Compound  Symmetry  System  Functional  Remark  Result
clean amorphous InGaZnO₄ surface  -  C atom (in CH3; bonded to 3 H, and to In of the surface) of reacted (3-dimethylaminopropyl)dimethylindium (split into C6H15InN (on O) and CH3 (on In)), coverage 0.86 per nm²  r2SCAN on r2SCAN+rVV10 geometries  one small patch, and a learned potential made the glass; other products may be lower  Bader charge of C (ground state) -0.34 e; Bader charge of C (with the core hole, counting its charge) -1.22 e; adsorbate's gain of Bader electrons with the core hole (which overstates the charge transfer) 0.39
aqueous etch step in which water breaks the Si-O bond of the Zr-silicate cluster Si(OH)₃-OZr(OH)₃ with the aid of H₃PO₄  -  3 further explicit waters, etchant at 1 mol/L, associative path  PBE0-D3(BJ)/SMD//B3LYP-D4  this method missed its lab check; includes the metal's uptake of water; the metal may hold too few waters; forms with a further bridge, which can be much lower, were left out  Gibbs energy of the reactant complex relative to the separated reactants (25 °C) -55.5 kJ/mol; Gibbs energy of the first transition state relative to the separated reactants (Si-O forms, 25 °C) 26.0 kJ/mol; Gibbs energy of the first intermediate relative to the separated reactants (adduct, 25 °C) 16.1 kJ/mol; Gibbs energy of the second intermediate relative to the separated reactants (adduct, 25 °C) 15.9 kJ/mol; Gibbs energy of the third transition state relative to the separated reactants (Si-O breaks, 25 °C) 33.2 kJ/mol; Gibbs energy of the product complex relative to the separated reactants (25 °C) -58.9 kJ/mol
BO/CoSi(100) with mixed Co/Si termination  -  -  r2SCAN+rVV10//rev-vdW-DF2  the same calculation in rev-vdW-DF2 missed its lab check; the slab's lower magnetic state isn't used  formation energy (against BH3(g), H2O(g) and H2(g)) -1.80 eV
an isolated pair of neutral Ne and Bi atoms  -  lowest electronic state found, classical scattering by the repulsive part of the potential, by centre-of-mass energy  scalar-relativistic MP2  not checked against measurements  momentum-transfer cross section (at 100 eV) 3.81 Å²; momentum-transfer cross section (at 300 eV) 2.32 Å²; momentum-transfer cross section (at 1000 eV) 1.18 Å²; momentum-transfer cross section (at 3000 eV) 0.579 Å²
glassy Ga₂O₃  -  O atom (bonded to 3 Ga; 2.92 Å from the defect) at interstitial H (charge -1; as a hydroxyl; nearest metals Ga at 2.5 Å, Ga at 2.5 Å, Ga at 2.6 Å, Ga at 2.7 Å and Ga at 2.7 Å)  HSE06 on r2SCAN geometries  such values missed their lab check; a learned potential made the glass; metals trap two of the electrons, and in HSE06 such forms are almost never as stable as charge +1; includes a lasting rearrangement of the glass  quadrupole coupling C_Q of ¹⁷O 5.84 MHz
rutile germania  P4₂/mnm  Cu incorporated on the Ge sublattice (Cu_Ge), charge -1, spin 1, about D2h symmetry, nucleus: O with 2 Ge at 1.84 Å and 1 Cu at 1.96 Å, 1.96 Å from the atom with the most spin, mean of 2 alike  HSE06  -  isotropic ¹⁷O hyperfine coupling a -42.7 MHz; axial ¹⁷O hyperfine coupling b (A∥ = a + 2b) -10.0 MHz; quadrupole coupling eQVzz/h of ¹⁷O 8.40 MHz; field-gradient asymmetry η 0.10; net spin on the atom (in its Voronoi cell) 0.109 electrons; net s spin on the atom (in its PAW sphere) 0.011 electrons
silicon (Si)  -  C–vacancy pair (V_Si–C_Si), charge -2  r2SCAN  such values missed their lab check; the ground state's spin is unsure; one k-point can split like atoms by about 0.3 eV; the frozen core may make Si's shifts 10 to 20% too large  initial-state Si 2p binding-energy shift from the perfect crystal (one atom 3.9 Å from the defect's centre, the 3rd highest in value of 3 sorts there) -0.52 eV; initial-state Si 2p binding-energy shift from the perfect crystal (one atom 3.9 Å from the defect's centre, the 2nd highest in value of 3 sorts there) -0.40 eV; initial-state Si 2p binding-energy shift from the perfect crystal (one atom 3.9 Å from the defect's centre, the highest in value of 3 sorts there) -0.27 eV; initial-state Si 2p binding-energy shift from the perfect crystal (mean over 2 atoms 4.1 Å from the defect's centre) -0.68 eV; initial-state Si 2p binding-energy shift from the perfect crystal (mean over 3 atoms 4.6 Å from the defect's centre) -0.67 eV; initial-state Si 2p binding-energy shift from the perfect crystal (one atom 5.0 Å from the defect's centre) -0.58 eV
dissociative electron capture by gaseous CrOBr to give CrBr⁻ and atomic oxygen  -  -  CCSD(T)//ωB97X-D3(BJ)  not checked against measurements; some of this molecule's thresholds have a large triples correction; a ground state's spin is unsure  thermochemical threshold energy at 0 K 3.89 eV
the aqueous cleavage of the Zn-O bond of Zn(OH)(H2O)2-OIn(OH)2(H2O) (a cluster model of an oxide of In, Ga, Zn or Sn, such as IGZO or ITO) by HF2⁻  -  3 further explicit waters, etchant at 1 mol/L, a path on which the metal first binds the new group  LC-ωPBE-D3(BJ)/SMD//B3LYP-D4  this method missed its lab check; includes the metal's uptake of water; the metal may hold too few waters; forms with a further bridge, which can be much lower, were left out  Gibbs energy of the reactant complex relative to the separated reactants (25 °C) -15.1 kJ/mol; Gibbs energy of the first transition state relative to the separated reactants (Zn-F forms, 25 °C) 14.2 kJ/mol; Gibbs energy of the first intermediate relative to the separated reactants (with the bond whole and a new group other than water on the metal, 25 °C) -30.1 kJ/mol; Gibbs energy of the second transition state relative to the separated reactants (Zn-F forms, 25 °C) -13.0 kJ/mol; Gibbs energy of the second intermediate relative to the separated reactants (with the bond whole and a new group other than water on the metal, 25 °C) -23.6 kJ/mol; Gibbs energy of the third transition state relative to the separated reactants (Zn-O breaks, 25 °C) 8.9 kJ/mol
hydrogenated amorphous silicon carbon nitride (SiCN:H) with 39 at.% H (model composition Si₃₆N₂₂C₂₈H₅₄)  -  reaction Si-N + H2S → Si-SH + H-N of one molecule with one Si-N bond, at one 1.77 Å bond picked for a low transition state, with the attacked Si bonded to 2 N and 2 C, and the leaving N to 1 H and 2 Si at angles of 116° and 118° to the bond, in the product  r2SCAN+rVV10  the glass is a bond-switching model; the attacked bond doesn't fully break  Bader charge of the attacked Si 2.80 e; Bader charge of the leaving N -1.64 e; Bader charge of the molecule's S -0.59 e; Bader charge of the transferred H 0.44 e
exchange reaction PtF₆(g) + Al(CH₃)₃(g) → Pt(CH₃)F₅(g) + Al(CH₃)₂F(g)  -  -  ωB97X-D3(BJ)  a species has a lower, rearranged form; a species is a high-lying triplet, not what would really form  reaction entropy at 298 K and 1 bar 50.9 J/(mol K); zero-point contribution to the reaction enthalpy 1.9 kJ/mol
conversion of H₂O₂ and Si(OH)(GeH₃)₂(SiH₃) to H₂O and Si(OH)(GeH₃)₂(OSiH₃) in an aqueous medium  -  undissociated molecules at 1 mol/L in pure water, no explicit solvent  ωB97M-V/SMD//B3LYP-D4  checked against only a few measurements  Gibbs energy of reaction at 25 °C -519.1 kJ/mol; electronic energy of reaction -535.0 kJ/mol